Calculated properties

PW91 run on Pb2TiHfO6 [Amm2] (remark: doubtful: it includes the strain energy of another functional's geometry) finished: energy of formation = -2.42 eV/atom